Computed values

NbW2MoSe8 (Cm), neutral Se vacancy (site 7 of 8), 24-atom cell by GFN1-xTB (tight binding) -> DOS near EF (about ±0.4 eV) 0.198 states/eV per atom
Mg₄Rh₂AuCu (#166), Sn at the Mg position (Sn_Mg) (14-fold site), 1/16 substitution by r²SCAN -> DOS near EF (about ±0.4 eV) 0.382 states/eV per atom
Zn2In2S5 (R3m), sheet, 1 layer by r2SCAN+D3(BJ) (remark: doubtful) -> work function Φ 3.58 eV
BaNiSe2O8 (R-3), P substituting for O (3-fold site), 1 in 32 by r²SCAN -> calculated largest eigenvalue gap in the neighborhood of the Fermi level 1.512 eV, calculated occupied-unoccupied gap 1.512 eV
W₃MoS₃Te₅ (#1), Cl at the S position (Cl_S) (site 3 of 3), 1/6 substitution by PET-OMat-S (machine-learned potential) (remark: doubtful: it includes the strain energy of another functional's geometry) -> substitution energy E_sub 0.88 eV
Nb₂AlC MAX phase by PBEsol+DMFT -> maximum PM-phase persistent d-shell moment 0.066 Bohr magnetons, largest unscreened (instantaneous) d-shell local moment 1.695 Bohr magnetons
In₂ZrSe₃ (#11) by HSE06 -> calculated minimum direct band gap 0.298 eV
BaAgZn₂ (#160), (112̄0) slab, film thickness 11.2 Å by r²SCAN -> work function Φ 2.98 eV